First-principles data

Crystal; Space group; System; Functional; Remark; Extinction coefficient κ (λ = 589 nm)
TiP-type HfAs; P63/mmc; +3% biaxial strain parallel to (0001); GGA-PBEsol; doubtful: two programs disagree under PBEsol; 2.454
orthorhombic InGa3AsSb3; Amm2; -; r²SCAN+D3(BJ); doubtful; 1.291